[PBEsol] Ta3AlC2 MAX phase: lattice constant a = 3.077 Å, lattice parameter c = 19.13 Å, density = 12.58 g/cm3, average nearest-neighbour interatomic distance = 2.291 Å, d_min(Al–first shell) = 2.843 Å, distance from aluminum to the furthest atom in its first coordination sphere = 3.077 Å; vs lab value: a = 3.09, c = 19.15 Å (MAX phase), density 12.2 g/cm³ (theoretical density from lattice parameters)
[LDA] WHfC2 (R-3m, No. 166): atomic volume = 10.9 Å³ per atom
[PET-OMat-S (machine-learned potential)] Ag3In (P-3m1), +2.4% biaxial strain in the (0001) plane, other dimensions held: lowest Γ-point phonon frequency excluding acoustic modes (imaginary reported as negative) = 37.03 1/cm
[LDA] zinc blende InP, (110) biaxial strain, ε∥ = +2.4%, ε⊥ = 0: calculated Eg = 0.23 eV; vs lab value: unstrained InP (zincblende, F-43m): band gap 1.34 eV (300 K, direct)
[PBE] GaAlN2 (P3m1, No. 156), P3m1 ordering, 25% unlike pairs: atomic volume = 11.2 Å³ per atom
[PBEsol] BaSrW2O8 (I-4, No. 82), +0.75% (001) biaxial strain: strain energy = 0.435 meV/atom, average in-plane normal stress (+ tensile, − compressive) = 0.917 GPa
[PET-MAD-S 1.6 (machine-learned potential)] PbSnNCl (R3m, No. 160): atomic volume = 22.6 Å³ per atom
[WC] A15 V3Si (Pm-3n) (remark: doubtful: the average over energy may be far from the value at the Fermi level itself, and can even change the other way): DOS within ~0.2 eV of EF = 1.541 states/eV per atom
[PBE] GeSi3O8 (C2/m, No. 12), -1.5% (100) biaxial strain: lattice constant a = 8.699 Å, cell length b = 5.417 Å, lattice parameter c = 4.235 Å, density = 4.741 g/cm3, average nearest-neighbour interatomic distance = 1.773 Å, d_min(Si–first shell) = 1.758 Å
[PBEsol] AlBSb2, nanosheet: electron affinity (EA) = 4.19 eV
[PBE] AuAgPdSn (P3m1), on the lattice of AuCuPdSn (remark: doubtful): Fermi-surface average of vF = 7.679 10⁵ m/s
[PBEsol] FeGe2 (Fmmm, No. 69), -2% (110) biaxial strain: atomic volume = 13.4 Å³ per atom